Calculated properties

DFT-r2SCAN gives CoNi12Li3 (P4/mmm) an elastic constant C13 of 135.9 GPa, an elastic constant C33 of 207.3 GPa, an elastic constant C44 of 114.8 GPa, a largest spin moment on one atom of 2.095 μB, a Poisson's ratio (Hill average) of 0.300 and a longitudinal speed of sound in a polycrystal of 5.806 km/s. DFT-r2SCAN predicts that hexagonal SrPdAs (P6̄m2) (in the BaPdAs lattice) has an elastic constant C13 of 14.55 GPa, an elastic constant C33 of 68.01 GPa, an elastic constant C44 of 16.60 GPa, a Poisson's ratio (Hill average) of 0.285, a longitudinal speed of sound in a polycrystal of 3.717 km/s and a transverse speed of sound in a polycrystal of 2.039 km/s.